Simulation summary

According to HSE06 hybrid DFT, Mg_Hf in HfO₂ (Pca2₁) (charge -1, spin 1/2, about C1 symmetry, nucleus: O with 2 Hf at 1.99 to 2.07 Å and 1 Mg at 2.15 Å, 2.67 Å from the atom with the most spin) (remark: this charge is never the stable one; the electron may be partly the host's own) has a ¹⁷O principal hyperfine coupling constant (smallest in magnitude) of 0.08 MHz, an oxygen-17 hyperfine interaction tensor eigenvalue with the middle absolute value of 0.29 MHz, a ¹⁷O A-tensor eigenvalue of largest magnitude of -19.0 MHz and a core-polarization contribution to the ¹⁷O isotropic hyperfine coupling constant of 5.15 MHz.

At the HSE06 hybrid DFT level, Ru_Al in sapphire (Al₂O₃) (charge +1, spin 1, about C1 symmetry, nucleus: O with 3 Al at 1.88 to 2.05 Å and 1 Ru at 1.99 Å, 1.99 Å from the atom with the most spin) shows a ¹⁷O principal hyperfine coupling constant (smallest in magnitude) of 1.23 MHz, an oxygen-17 hyperfine interaction tensor eigenvalue with the middle absolute value of 2.98 MHz, a ¹⁷O A-tensor eigenvalue of largest magnitude of -9.15 MHz and a core-polarization contribution to the ¹⁷O isotropic hyperfine coupling constant of 1.51 MHz.

At the HSE06 hybrid DFT level, Ni on Hf's site in HfSiO4 (I41/amd) (charge -1, spin 3/2, about Cs symmetry, nucleus: O with 1 Si at 1.62 Å, 1 Ni at 2.13 Å and 1 Hf at 2.21 Å, 2.13 Å from the atom with the most spin) shows a ¹⁷O principal hyperfine coupling constant (smallest in magnitude) of -14.4 MHz, an oxygen-17 hyperfine interaction tensor eigenvalue with the middle absolute value of -14.4 MHz, a ¹⁷O A-tensor eigenvalue of largest magnitude of -25.4 MHz and a core-polarization contribution to the ¹⁷O isotropic hyperfine coupling constant of 2.31 MHz.

At the HSE06 hybrid DFT level, the Cl_O–Hᵢ center in monoclinic O₂Zr (charge -1, spin 1/2, on the O site with 3 Zr at a mean 2.09 Å, about C1 symmetry, nucleus: O with 4 Zr at 2.12 to 2.27 Å, 2.12 Å from the atom with the most spin) shows a ¹⁷O principal hyperfine coupling constant (smallest in magnitude) of 6.47 MHz, an oxygen-17 hyperfine interaction tensor eigenvalue with the middle absolute value of 8.79 MHz, a ¹⁷O A-tensor eigenvalue of largest magnitude of -10.9 MHz and a core-polarization contribution to the ¹⁷O isotropic hyperfine coupling constant of 2.93 MHz.